## CdZnAsBr [Pmma]
r2SCAN results
calculated density: 4.87 g/cm3
decomposition energy (negative if stable): 40 meV atom⁻¹
cohesion energy: 2.17 eV/atom

## Pb3SnTe4 [Pm-3m]
HSE06 results
computed smallest valence-to-conduction band separation at the same k-point: 0.36 eV
computed E_gap with SO coupling: 0.00 eV

## chalcopyrite ZnGeSb₂ [I-42d], neutral Zn-site vacancy (V(Zn))
r2SCAN results
vacancy-induced change in total magnetic moment: 0.00 Bohr magnetons

## CaY₅ [Cm]
LDA results
calculated density: 4.37 g/cm3
decomposition energy (negative if stable): 42 meV atom⁻¹
DOS(EF): 1.87 per eV per atom

## ZrAu4 [Pnma]
r2SCAN results
formation energy per atom: -0.46 eV/atom

## zinc selenide
HSE06 results
magnetic moment: 0.00 μB per atom

## Mg2CdZnSe4 [I-42m]
G0W0 with spin-orbit coupling results
computed electronic band gap: 3.18 eV

## CsTlO₂ [R-3m], against: GaAs
G0W0 from r2SCAN results
computed G0W0 band gap: 2.18 eV

## MoNi₃ [Pmmn]
r2SCAN+rVV10 results
computed electronic band gap: 0.00 eV

## Nb₃Sb [Pm-3n], (100) surface plane
PBEsol results
surface energy σ: 2.30 J m⁻²

## CrB-type YGe, (010) surface plane
r2SCAN results
surface energy σ: 1.02 J m⁻²

## Y₄CoCu₃ [Pm]
r2SCAN results
B0: 70 GPa

## TiWB [Cmcm]
r2SCAN results
B0: 252 GPa

## TiWCu [P4/nmm], (001) surface plane
r2SCAN results
surface energy σ: 2.13 J m⁻²

## CsGaO2 [I-42d]
r2SCAN results
magnetic moment: 0.00 μB per atom

## elpasolite Cs₂NaInF₆
an optimally tuned hybrid with spin-orbit coupling results
computed electronic band gap: 10.55 eV

## Sr₂CaAlO₄F [Ima2], (101) surface plane
r2SCAN results
surface energy σ: 1.00 J m⁻²

## Zr₃Al₃N [Fd-3m]
r2SCAN results
formation energy of the most stable exchange antisite pair: 3.02 eV

## L21 ScPd₂Ga
r2SCAN results
degree of elongation of the equilibrium particle shape: 1
Wulff shape flatness: 1
average surface energy γ_avg of the Wulff particle: 1.295 J m⁻²
5 nm particle formation energy: -0.715 eV/atom
sphericity of the equilibrium crystal shape: 0.92

## HfZrCuSi₄ [Cmcm], (111) surface plane
r2SCAN results
electron work function: 4.26 eV

## Ag8Cd3AuGe4Te12Se4 [Cm], (111) surface
r2SCAN+rVV10 results
surface energy σ: 0.43 J m⁻²

## Ba₂Sr₂As₂O [I4/mmm]
r2SCAN+rVV10 results
V/N: 29.3 Å^3/atom

## Co2FeAl [Fm-3m], (110) surface
RPBE results
H adsorption energy (RPBE): -0.65 eV

## HfTi2O6 [C2/m]
r2SCAN+rVV10 results
modulus of rigidity (G): 77 GPa
tensile modulus: 201 GPa